Computed values

hybrid DFT (HSE06) gives NiAs-type cobalt(II) sulfide (space group P6_3/mmc) (remark: without LO-TO splitting) a highest-frequency Γ mode without LO–TO splitting of 326 1/cm.
r2SCAN+D3(BJ) gives V4Se5S3 (space group Cm) a computed energy gap of 0.00 eV.
AM05 gives ScZnGaAl (space group Pmmm) a D(E) averaged from about 0.2 eV below to about 0.2 eV above E_F of 0.301 states/eV per atom and a Fermi velocity averaged over the Fermi surface of 7.564 10⁵ m/s.
DFT (r2SCAN) predicts that Ti3MoCuNi (space group I4/mmm) (+2% biaxial strain in the (110) plane) has a lattice parameter a of 4.423 Å, a unit cell dimension c of 18.08 Å, a ρ_calc of 6.798 g/cm3, an average nearest-neighbor distance ⟨d_NN⟩ of 2.646 Å, a smallest first-neighbour distance of copper of 2.655 Å and a longest Cu bond length in the first coordination shell of 3.195 Å.
DFT (r2SCAN) gives Rb2HgGeSe4 (space group I-42m) (-1.5% biaxial strain in the (100) plane) a computed E_g^dir of 2.068 eV.
hybrid DFT (HSE06) predicts that Sc2InAlN4 (space group P3m1) (on the lattice of Sc2GaAlN4) has an average nearest-neighbor distance ⟨d_NN⟩ of 1.974 Å and a mean distance between the indium site and the 4 closest atoms of 2.085 Å.
DFT (PBEsol) predicts that SrW2Si2C (space group P4/mmm) has a computed energy gap of 0.00 eV.
BEEF-vdW predicts that Ru3ZnSiGe (space group I4/mmm) has an atomic volume of 13.6 Å³ per atom.
DFT (r2SCAN) predicts that Y4C2SbP (space group P-6m2) has a ρ_calc of 5.256 g/cm3, an average nearest-neighbor distance ⟨d_NN⟩ of 2.649 Å, a lattice parameter a of 3.689 Å, a unit cell dimension c of 14.28 Å and a mean distance between the yttrium site and the 3 closest atoms of 2.524 Å.
SevenNet-0 (machine-learned potential) gives barium hexafluoropalladate (space group Fm-3m) a second-order elastic constant C11 of 46.88 GPa, a second-order elastic constant C12 of 12.44 GPa and a second-order elastic constant C44 of -4.54 GPa.
PET-MAD-S 1.6 (machine-learned potential) gives GaAlP2 (space group Pmm2) a directionally averaged lattice thermal conductivity κ_L at 300 K of 35.49 W/(m K) and an average lattice thermal conductivity of the isotopically pure crystal at 300 K of 36.37 W/(m K).
DFT (PBEsol) gives rutile molybdenum dioxide a D(E) averaged from about 0.2 eV below to about 0.2 eV above E_F of 0.546 states/eV per atom, a degree of spin polarisation around E_F of 36.64 % and a maximum atom-resolved spin moment of 1.197 μB.
vdW-DF-cx predicts that Ca2PdH4 (space group I4/mmm) has a directional harmonic mean hole mass ⟨1/m_h*⟩⁻¹ of 0.928 m_0, a polycrystalline shear modulus in the Voigt-Reuss-Hill approximation of 32.15 GPa, a VRH-averaged elastic modulus E of 80.01 GPa, a second-order elastic constant C11 of 108.3 GPa and a second-order elastic constant C12 of 18.15 GPa.
MACE-MPA-0 (machine-learned potential) gives Ag2CuIn (space group Pmm2) (remark: doubtful: it relaxed to a cell whose proportions differ from the given one's by over 8%) a second-order elastic constant C44 of 34.55 GPa and a Hill-averaged Poisson ratio of 0.416.
DFT (LDA) gives Ni2ZnSb (space group Fm-3m) an atomic volume of 13.1 Å³ per atom.
DFT (PBEsol) gives Y3Au3Ag3Al2Ga (space group Imm2) a D(E) averaged from about 0.4 eV below to about 0.4 eV above E_F of 0.381 states/eV per atom, a highest phonon frequency at q = 0 for the cell used in the calculation of 220.9 1/cm and a ΔH_mix relative to YAuAgAl (F-43m) and YAuAgGa (F-43m) of -5.695 meV atom⁻¹.
r2SCAN+D3(BJ) gives CoAsO4 (space group C2/m) a smallest first-neighbour distance of cobalt of 1.894 Å and a longest Co bond length in the first coordination shell of 1.906 Å.
PET-OMat-S (machine-learned potential) gives CaLa2Ru (space group R-3m) a polycrystalline shear modulus in the Voigt-Reuss-Hill approximation of 9.71 GPa, a VRH-averaged elastic modulus E of 25.27 GPa, a second-order elastic constant C11 of 47.07 GPa, a second-order elastic constant C12 of 15.59 GPa, a second-order elastic constant C13 of 11.22 GPa and a second-order elastic constant C33 of 27.80 GPa.
hybrid DFT (HSE06) predicts that Ti2LiAl3 (space group Cmmm) has a computed energy gap of 0.00 eV.
DFT (PBEsol) predicts that HfPtPd2 (space group P4/mmm) has a D(E) averaged from about 0.2 eV below to about 0.2 eV above E_F of 0.192 states/eV per atom, a Fermi velocity averaged over the Fermi surface of 3.337 10⁵ m/s, a polycrystalline shear modulus in the Voigt-Reuss-Hill approximation of 106.9 GPa, a VRH-averaged elastic modulus E of 276.4 GPa, a second-order elastic constant C11 of 335.1 GPa and a second-order elastic constant C12 of 176.2 GPa.
PET-MAD-S 1.6 (machine-learned potential) gives Na2LiTl2Br5 (space group C2/m) (remark: doubtful: the cell and its end members may not have kept one structure) a ΔH_mix relative to Na3Tl2Br5 (C2/m) and Li3Tl2Br5 (C2/m) of 21.52 meV atom⁻¹.
AM05 predicts that CsCl-type TiCo (remark: doubtful: the run may have ended in a false, metastable or unconverged electronic or spin state) has a net magnetization of 0.00 μ_B/atom.
TM gives Ca2Au (space group I4/mmm) a heat of formation of -0.43 eV per atom.
hybrid DFT (HSE06) predicts that Sr2CuZn (space group R3m) has an atomic volume of 34.0 Å³ per atom.